At the DFT-r2SCAN level, Mo substituting for Hf in cotunnite HfO2 (Pnma) (1 in 8) shows an energy of substitution of 6.09 eV.
According to DFT-r2SCAN, substitutional Cd on the Pd site (Cd_Pd) in PdSe2 (Pa-3, no. 205) (1 out of 8) has an energy of substitution of -0.21 eV.
At the DFT-r2SCAN level, P substituting for C in Mo3Al2C (P4132) (1 in 4) shows an energy of substitution of -0.02 eV.
At the DFT-PBEsol level, substitutional Cd on the Mg site (Cd_Mg) in Sr4Mg3 (Cmmm, no. 65) (1 out of 12) shows an energy of substitution of -0.29 eV.
At the PET-OMat-S (machine-learned potential) level, substitutional Fe on the Mo site (Fe_Mo) in Nb2TiMoC4 (I-4m2, no. 119) (1 out of 4) shows an energy of substitution of 1.71 eV.
According to DFT-r2SCAN, Ge substituting for C (next to 6 Ti) in HfTiGaC (P-3m1) (1 in 8) has an energy of substitution of 2.99 eV.
At the DFT-r2SCAN level, substitutional Pb on the Zn site (Pb_Zn) in β-ZnMoO4 (1 out of 8) shows an energy of substitution of 1.61 eV.
At the DFT-r2SCAN level, substitutional B on the Si site (B_Si) (site 6 of 6) in Si2CGe (Pmm2, no. 25) (1 out of 24) shows an energy of substitution of -0.78 eV.
According to DFT (LDA), substitutional Y on the In site (Y_In) in wolframite-type InVO4 (P2/c, no. 13) (1 out of 4) has an energy of substitution of -5.84 eV.
According to DFT-r2SCAN, substitutional Ce on the Zr site (Ce_Zr) in AlB2-type ZrB2 (1 out of 8) has an energy of substitution of 2.70 eV.
According to r2SCAN+D3(BJ), substitutional Hg on the Zn site (Hg_Zn) in Ca5ZnO6 (C2/m, no. 12) (1 out of 4) has an energy of substitution of 1.92 eV.
According to DFT-r2SCAN, substitutional P on the C site (P_C) (site 3 of 3) in Ta3Mo5C4N4 (Cm, no. 8) (1 out of 8) has an energy of substitution of 1.08 eV.
At the SevenNet-0 (machine-learned potential) level, Al substituting for Zn in NaZnP (P63/mmc) (1 in 8) shows an energy of substitution of -0.01 eV.
According to DFT-r2SCAN, Cu substituting for Ag in LaY4Ag (P4/mmm) (1 in 4) has an energy of substitution of 0.28 eV.
According to DFT-r2SCAN, substitutional Si on the Al site (Si_Al) (site 2 of 3) in ordered Ga0.625Al0.375As (R3m, no. 160) (1 out of 9) has an energy of substitution of 2.20 eV.
According to DFT-r2SCAN, substitutional Bi on the Se site (Bi_Se) in Cu2HgSnSe2Te2 (C2, no. 5) (1 out of 8) has an energy of substitution of 1.38 eV.